Simulation summary

Crystal; Symmetry; System; Theory; Remark; Result
gaseous Ti(OH)(OMe)3; -; -; PBE0-D3(BJ); -; "shortest center-to-ligand Ti-O distance 1.783 Å; maximum centre–ligand Ti–O bond distance 1.821 Å; q_IAO of the central Ti 1.52 e; net atomic charge of the central titanium atom by Bader partitioning 2.33 e"
amorphous In-Zn oxide (In:Zn = 1:5); -; "O atom (bonded to 4 Zn; 2.74 Å from the defect) at an O vacancy (charge 0; the missing O was bonded to 1 In and 4 Zn; nearest metals Zn at 1.7 Å, Zn at 1.7 Å, In at 2.3 Å, Zn at 2.3 Å and Zn at 2.4 Å)"; r²SCAN; "such values missed their lab check; a learned potential made the glass; it may ionize in a larger cell"; "¹⁷O quadrupole coupling constant (C_Q) 1.87 MHz; asymmetry parameter η of the electric field gradient tensor 0.87"
β-Si₃N₄(0001) slab terminated by 6.0 NH₂ and 6.0 NH per square nanometer of surface; -; "F atom (bonded to Si of the surface; accepting an H bond from N) of reacted F2 (split into FH2N (with NH2 from the slab, with no bond to the surface) and F (on Si)), coverage 0.67 × 10¹⁴ cm⁻²"; r2SCAN+rVV10; other products may be lower; "adsorbate–surface F–Si bond length 1.61 Å; H-bond distance as acceptor, measured to the H on the donor N 2.09 Å; height above the topmost non-hydrogen atom of the adsorbate-free surface -0.2 Å"
V_O near the SiO₂/Si(001) interface, model 2; -; 1.4 Å into the Si from interface 1, total charge 0, reaction: Si-Si + HF → Si-F + H-Si; r2SCAN+rVV10; "one path at one site in one model; may include a change elsewhere in the stack; not checked against measurements"; "initial-state energy on the reaction path, measured from the bare neutral site and isolated HF -0.46 eV; apparent reaction barrier measured from the isolated neutral site and gaseous HF 1.03 eV; relative energy of the final state (zero: separated neutral site and HF gas molecule) -0.88 eV"
gaseous ZnCl(NSi2H6); -; name: chloro(disilylamido)zinc; ωB97M-V without VV10//ωB97X-D3(BJ); not checked against measurements; average static electronic dipole polarizability 14.3 Å3
additional H atom in a-Cu₅₀Zr₅₀; -; single cell, highest saddle point on the lowest-barrier percolation path, Zr neighbors at 1.95, 1.97 and 2.00 Å, no ZPE correction; r²SCAN; "this method missed its lab check on diffusion barriers; for H in metallic glasses such barriers are mostly above the measured ones; a learned potential made the glass"; "permeation activation energy (per atom, referenced to gas-phase H₂) -0.44 eV; diffusion barrier 0.49 eV"
Ru (ruthenium); Fm3̄m, No. 225; substitutional Cr solute on the Ru site at a coherent (111) twin boundary; r²SCAN; "not checked against measurements; the reference site may not be converged"; "ΔE_seg (site adjacent to the fault plane, nearest position, negative = segregation favored) -0.038 eV; segregation energy at the lowest-energy site near the fault (negative = bound) -0.044 eV"
OH-terminated amorphous SiO₂ (4.1 OH nm⁻²); -; reaction O-H* + MoOCl4 → O-MoOCl3* + HCl, lateral cell area: 1.45 nm²; optB88-vdW//r2SCAN+rVV10; "r2SCAN+rVV10 missed its lab check on barriers; one patch of a glass that a learned potential made; the slab has a lower form"; "ΔE‡ (from the adsorbed state) 0.53 eV; transition-state energy referenced to the reactants at infinite separation -0.42 eV"
pre-reaction complex for the gas-phase abstraction reaction RuOF₄ + H → RuOF₃ + HF; -; doublet state; ωB97X-D3(BJ); -; "Ru-F internuclear distance for the bond broken in going from reactants to products 1.83 Å; Ru-F MBO (bond broken on reaction) 0.83; hydrogen–fluorine distance for the bond that the reaction forms 3.35 Å; MBO(H–F) for the bond formed during the reaction 0.00"
reaction Ir(C2H4)2(acac)(g) + 47/2 O3(g) → Ir(s) + 9 CO2(g) + 47/2 O2(g) + 15/2 H2O(g); -; acac: acetylacetonate; CCSD(T) with measured sublimation enthalpies; -; heat of reaction at 298 K (ΔH) -88.09 eV
Si(111) with one H bonded to every outermost Si atom; -; etch step (*Si)3SiH + F2(g) → (*Si)2SiHF + *SiF (F2 breaking the Si-Si back bond), lateral cell area of 1.15 nm²; ωB97M-V//r2SCAN+rVV10; not checked against measurements; ΔE from the separated reactants to the product -6.68 eV
rutile tin dioxide; P4₂/mnm, No. 136; point defect N_{O}, charge 0, spin 1/2, about C2v symmetry, nucleus: O with 3 Sn at 2.06 to 2.07 Å, 2.93 Å from the atom with the most spin, mean of 4 alike, the lower in isotropic coupling's size of 2 such; PBEsol on HSE06 geometries; -; "a_iso(¹⁷O) 0.17 MHz; oxygen-17 anisotropic hyperfine constant b, defined by A∥ = a + 2b -2.58 MHz; oxygen-17 quadrupole coupling constant (QCC) 6.27 MHz; Voronoi atomic spin population ρ 0.013 electrons"